| crystal | symmetry | case | method | remark | energy of formation [eV per atom] |
|---|---|---|---|---|---|
| Zr2As2ClBr | - | two-dimensional (2D) nanosheet | PET-MAD-S 1.6 (machine-learned potential) | - | -1.3 |
| trigonal Ta4SSe7 | P3m1 | - | DFT (LDA) | - | -0.9 |
| orthorhombic CuNiVO4 | Cmcm | - | PBE+U | - | -1.7 |
| ZrTi3Si4 | Pmc21 | Pmc21 order with 40% unlike pairs | DFT (r2SCAN) | - | -0.8 |
| orthorhombic CoAg3 | Pmm2 | - | DFT (PBEsol) | - | 0.3 |
| tetragonal MoAs2 | I4/mmm | - | DFT (LDA) | - | 0.0 |
| cubic TiAg3 | Pm-3m | - | DFT (PBE) | - | 0.2 |
| rhombohedral Cs4CdAsP | R3m | - | PET-OMat-S+D3(BJ) (machine-learned potential) | - | -0.4 |
| monoclinic Nb2W2Se7Te | Cm | - | PBE+D3(BJ) | - | -0.6 |
| tetragonal LaMnZn2 | P4/mmm | FM spin arrangement | DFT (PBEsol) | - | 0.0 |
| Li6MnO4 | P63mc | - | DFT (r2SCAN) | doubtful: it includes the strain energy of another functional's geometry | -1.8 |
| trigonal Ge2SbInTe5 | P3m1 | - | DFT (r2SCAN) | doubtful: it includes the strain energy of another functional's geometry | -0.1 |
| rhombohedral In4Ga3P5As2 | R3m | - | PET-OMAD-S (machine-learned potential) | - | -0.2 |
| ScInAl2O6 | R3 | - | DFT (PBE) | doubtful: it includes the strain energy of another functional's geometry | -2.8 |
| tetragonal CoCuMo2 | P4/mmm | - | DFT (PBEsol) | - | 0.2 |
| GaAl2Sb3 | Cm | - | PET-MAD-S 1.6 (machine-learned potential) | - | -0.3 |